compound  space group  system  method  remark  result
dinickel silicide (Ni₂Si)  Pnma  Ge_Ni defect, Ni 4c site with nearest-neighbor Si at 2.32 Å  RPBE  not checked against measurements  relative formation energy of Ge (most stable site = 0) under extreme Ni-rich conditions, at which a native defect forms at no energy cost 3.07 eV; relative formation energy of Ge (most stable site = 0) under extreme Si-rich conditions, at which a native defect forms at no energy cost 0.00 eV; defect formation energy relative to the lowest-energy Ge site, with chemical potentials halfway between their extremes 1.53 eV
tungsten silicide (WSi₂)  I4/mmm  Ge_W defect  RPBE  not checked against measurements  relative formation energy of Ge (most stable site = 0) under extreme W-rich conditions, at which a native defect forms at no energy cost 7.82 eV; relative formation energy of Ge (most stable site = 0) under extreme Si-rich conditions, at which a native defect forms at no energy cost 0.53 eV; defect formation energy relative to the lowest-energy Ge site, with chemical potentials halfway between their extremes 4.17 eV